First-principles data

EV93 predicts that the hexagonal germania (10-11) surface (13.8 Å thick) has an electron affinity of 6.1 eV.
DFT-r2SCAN gives Nb2Ru2CN (Imma) a formation energy of -0.5 eV/atom.